Simulation summary

- PbNbF6 in Fm-3m: LDA (remark: doubtful: the average over energy may be far from the value at the Fermi level itself, and can even change the other way) mean density of states in a window of roughly ±0.2 eV centred on E_F 1.727 states/eV per atom
- monoclinic C₁₀H₆O₆ in C2/c, No. 15, P = 1.5 GPa: rVV10 conduction-band effective mass 2.77 mₑ